Computed values

Within HSE, Cl on C's site in C (space group Fd-3m) (charge -1, spin 1, about C2v symmetry, nucleus: Cl with 4 C at 1.73 to 2.08 Å, part of the defect, 2.08 Å from the atom with the most spin) (remark: the isotropic part lacks core polarization; in a test radical the isotropic part was over 25% off the all-electron value) is found to have an a_iso(³⁵Cl) of 260 MHz and an A_aniso(³⁵Cl) (A∥ = A_iso + 2A_aniso) of -17.5 MHz.